Calculations on BaZnOS [Cmcm] (gap: HSE06, wavelength: 589, thickness: 500) with r2SCAN with independent particles and HSE06's gap, where absorption reaches 1 per μm (remark: by direct transitions alone, 0.63 eV above the indirect gap) yield an optical absorption edge taken at α = 1 μm⁻¹ of 4.04 eV.
With r2SCAN with independent particles and HSE06's gap, where absorption reaches 1 per μm, we obtain for Li₂SrGeTe₄ [I-42m] (gap: HSE06, wavelength: 589, thickness: 500) (remark: 1.25 eV above the gap) an optical absorption edge taken at α = 1 μm⁻¹ of 2.05 eV.
Calculations on Sr2MgWO6 [I4/m] (gap: HSE06, wavelength: 532, thickness: 500) with r2SCAN with independent particles and HSE06's gap, where absorption reaches 1 per μm yield an optical absorption edge taken at α = 1 μm⁻¹ of 4.80 eV.
Calculations on ordered Mg₀.₅Hg₀.₂₅Cd₀.₂₅Se [I-42m] with r2SCAN+rVV10 with independent particles and HSE06's gap, where absorption reaches 1 per μm yield an optical absorption edge taken at α = 1 μm⁻¹ of 2.02 eV.